Simulation summary

compound, symmetry, case, functional, result
tetragonal LaAuGa3, #107, in the LaNiGa3 lattice, vdW-DF2, density of states within about 0.2 eV of the Fermi level 0.420 states/eV per atom
Ti2WCu, P4/mmm, on the lattice of Ti2WAl, DFT-HSE06, computed band gap 0.00 eV
NiRu2Al3, P-3m1, -, DFT-PBEsol, energy of formation -0.71 eV/atom
trigonal CaMg2N2 (calcium magnesium nitride), #164, "-2.25% [0001] uniaxial strain, lateral dimensions fixed", BLYP, "energy relative to the unstrained cell 3.896 meV/atom; uniaxial stress, positive in tension -4.000 GPa"